inward diffusion of Cl at the Al/Ru-terminated RuAl(110) surface, 1.3 Cl atoms/nm², from its most stable site on the surface to that 2.15 to 4.3 Å deep
functional: BEEF-vdW on rescaled rev-vdW-DF2 geometries
remark: not checked against measurements; the saddle leads to a state with a displaced host atom
overall activation energy (no ZPE): 6.88 eV

bcc Fe [Im3̄m], Ni_Fe defect
functional: RPBE
remark: this method missed its lab check
one third of the trace of the isotropic elastic dipole tensor, Tr(P)/3 (positive if the defect expands the lattice): 3.9 eV

ZnTe, Sr_Zn defect
functional: DD-RSH-CAM
remark: a further charge may be stable
highest stable charge q: 2 e
lowest charge state that is stable: 0.00 e

non-crystalline In–Ga–Zn oxide with [In]:[Ga]:[Zn] = 3:1:1, 98 O atoms, undefected host, quenched structure no. 8
functional: LAK on r²SCAN geometries
remark: such values missed their lab check; a learned potential made the glass
overall mean magnitude of the ¹⁷O NMR quadrupolar coupling C_Q: 3.31 MHz
average magnitude of C_Q(¹⁷O) for the 42 O atoms bonded to 3 metals: 4.37 MHz
average magnitude of C_Q(¹⁷O) for the 53 O atoms bonded to 4 metals: 2.49 MHz

As replacing Si at the coincidence interface between tetragonal MoSi₂ (110) and body-centred cubic Ta (110), one solute atom per 1.06 nm², with Ta strained 1.4% and -3.1% to fit a 3:7 surface-cell match at 24.7° rotation
functional: DFT-PBEsol
remark: the same calculation in r2SCAN missed its lab check; an idealized interface, with no sites tried inside the Ta; the conductor would break within itself first
ΔW_sep per solute atom (Rice-Wang), solute on the Ta fracture surface, negative for embrittlement: -1.03 eV

amorphous Ga-Zn-O with Ga:Zn = 1:1, O atom (neighbours Zn at 1.90 Å (which has 4 O), Zn at 1.91 Å (4 O), Zn at 1.93 Å (4 O)), melt-quench model no. 6, without defects, 1 eV smearing, energy calibration from the experimental ZnO peak position
functional: r²SCAN with half a core hole
remark: such values missed their lab check; a learned potential made the glass
O K-edge absorption threshold (taken at a cross-section of 0.25 Mb): 531.59 eV
normalized first moment of the O K-edge XAS spectrum over 528–548 eV: 538.81 eV
position of the 1st of 5 absorption peaks at the O K edge: 534.2 eV
photon energy of O K-edge absorption peak 2 of 5: 536.8 eV
position of the 3rd of 5 oxygen K-edge X-ray absorption peaks: 540.0 eV
position of the 4th of 5 absorption peaks at the O K edge: 542.8 eV

reaction CH₃CHCH₂* → CH₂CHCH₂* + H* on Ni-terminated δ-Ni₂Si(100) (axes b < a < c) precovered with 13.4 Si per nm², in-plane cell area 1.05 nm²
functional: r²SCAN+rVV10//rev-vdW-DF2
remark: the same calculation in rev-vdW-DF2 missed its lab check on clean surfaces' barriers; the barrier may be too high, as the path starts above the reactants' lowest state; the surface itself rearranges
transition-state energy referenced to the vapour-phase reactant: -0.64 eV
ETS(covered) − ETS(clean), both relative to the gas phase: 0.27 eV

AlN, Y_Al–Zr_Al complex, charge -1, spin 1, about Cs symmetry, nucleus: Y with 5 N at 2.18 to 2.87 Å, part of the defect, 2.89 Å from the atom with the most spin
functional: r²SCAN on HSE06 geometries
remark: sensitive to the k-mesh
Voronoi spin population of the atom: 0.338 electrons

orthorhombic HfO₂ [Pca2₁], C_O–C_O complex, charge -1, spin 1/2, on the O site with 4 Hf at a mean 2.18 Å and the O site with 4 Hf at a mean 2.18 Å, about C1 symmetry, nucleus: Hf with 6 O at 2.03 to 2.86 Å and 2 C at 2.16 to 2.19 Å, 2.19 Å from the atom with the most spin
functional: DFT-HSE06
remark: hardly checked against measurements for such a metal; the electron may be partly the host's own; the orbital term is left out, and may be large; the isotropic part lacks core polarization
¹⁷⁷Hf principal hyperfine coupling constant (smallest in magnitude): -12.0 MHz
¹⁷⁷Hf principal hyperfine coupling constant (middle by magnitude): -13.0 MHz
¹⁷⁷Hf A-tensor eigenvalue of largest magnitude: -14.6 MHz

amorphous Nb2O5, reaction Nb-O + HF → Nb-F + H-O of one molecule with one Nb-O bond, at one 1.88 Å bond picked for a low product, with the attacked Nb bonded to 5 O, and the leaving O to 2 Nb at an angle of 99° to the bond, before the molecule comes
functional: r²SCAN+rVV10
remark: a learned potential made the glass
Bader charge on the attacked Nb atom: 2.70 e
q_Bader(leaving O): -1.07 e

amorphous Ga-Zn-O with Ga:Zn = 1:5, O atom (bonded to 2 Ga and 2 Zn at 1.85 to 2.35 Å), undefected host, quenched structure no. 4
functional: r²SCAN with semicore states
remark: such values missed their lab check; a learned potential made the glass; the sign means little, as η is near 1
electric quadrupole coupling constant C_Q of the O-17 nucleus: -4.06 MHz

Co(CO)2 adsorbed on Al/Co-terminated CoAl(110) precovered with 6.6 Al(CH3) per nm², 0.91 nm² cell
functional: rev-vdW-DF2
remark: the layer rearranges into a higher form than its reference, and a lower one may exist; an adsorbed state may be short-lived
total net Bader charge summed over the adsorbate atoms: -1.67 e
change in work function due to adsorption: 0.55 eV
highest harmonic wavenumber of the adsorbate: 1935 1/cm